Simulation summary

We ran HSE06 on r²SCAN geometries on an O atom (of a hydroxyl; neighbours Ga at 2.11 Å (which has 6 O), In at 2.18 Å (6 O), In at 2.51 Å (6 O); H at 1.008 Å; 1.01 Å from the defect) at interstitial H (charge +1; as a hydroxyl; nearest metals Ga at 2.5 Å, In at 2.5 Å, In at 2.6 Å, Ga at 2.7 Å and In at 2.8 Å) in amorphous In-Ga-Zn oxide (In:Ga:Zn = 4:2:3) (remark: such values missed their lab check; a learned potential made the glass) and found that its quadrupole coupling C_Q of ¹⁷O is -3.33 MHz and its field-gradient asymmetry η is 0.84. We ran DFT-r2SCAN on the Σ27 (115)[1-10] symmetric tilt grain boundary in diamond-cubic Ge and found that its shortest Ge-Ge distance is 2.42 Å. We ran HSE06 on r²SCAN geometries on an O atom (of a hydroxyl; neighbours In at 2.17 Å (which has 5 O), In at 2.23 Å (6 O); H at 0.991 Å; 0.99 Å from the defect) at interstitial H (charge -1; as a hydroxyl; nearest metals In at 2.6 Å, In at 2.8 Å, Ga at 2.9 Å, Ga at 3.0 Å and Ga at 3.4 Å) in amorphous In-Ga oxide (In:Ga = 1:2) (remark: such values missed their lab check; a learned potential made the glass; metals trap two of the electrons, and in HSE06 such forms are almost never as stable as charge +1) and found that its quadrupole coupling C_Q of ¹⁷O is 5.32 MHz and its field-gradient asymmetry η is 0.70. When the aqueous cleavage of the Si-H bond of SiH(SiH3)2-H (a cluster model of silicon) by water (helped by F⁻) (associative pathway, 3 additional explicit waters, etchant concentration 1 mol/L) is calculated with r²SCAN-D4/SMD//B3LYP-D4 (remark: this method missed its lab check), the Gibbs energy of the reactant complex relative to the separated reactants (25 °C) is 28.7 kJ/mol, the Gibbs energy of the first transition state relative to the separated reactants (Si-O forms and 2 H transfers, 25 °C) is 89.0 kJ/mol, the Gibbs energy of the intermediate relative to the separated reactants (adduct, 25 °C) is 92.3 kJ/mol, the Gibbs energy of the second transition state relative to the separated reactants (Si-H breaks and 2 H transfers, 25 °C) is 95.1 kJ/mol and the Gibbs energy of the product complex relative to the separated reactants (25 °C) is -28.1 kJ/mol.